Calculated properties

Q: What does PBEsol give for monoclinic Sb4As2Se3 (C2/m, monoclinic)?
A: The lattice constant a is 13.64 Å, the lattice constant b is 3.992 Å, the lattice constant c is 10.19 Å, the density is 6.053 g/cm³, the mean distance to the nearest neighbour is 2.764 Å and the β of the conventional cell is 120.2 °.

Task: estimate the PBEsol result for Y(La) (next to 4 Fe and 10 Sn) in monoclinic La3Fe2Sn7 (P2/m, monoclinic) (sublattice concentration 1/6).
Answer: lattice constant a 4.602 Å, lattice constant b 4.592 Å, lattice constant c 13.78 Å, mean distance from the doped site to its 14 nearest neighbours 3.467 Å and change in volume per atom -1.129 %

Q: What does PBEsol give for CaMnNiP2 (I-4m2)?
A: The lattice constant a is 3.769 Å and the lattice constant c is 9.919 Å.

Q: What does r2SCAN give for orthorhombic SnSi5C4Ge2 (Pmm2, orthorhombic)?
A: The lattice constant a is 3.396 Å, the lattice constant b is 3.418 Å and the lattice constant c is 14.78 Å.